BaSrRhGe (R3m, No. 160) | r²SCAN | electronic DOS in a window of about ±0.2 eV centered on the Fermi energy 0.999 states/eV per atom
CdSnAs2 (Cm) | HSEsol | electronic DOS in a window of about ±0.2 eV centered on the Fermi energy 0.066 states/eV per atom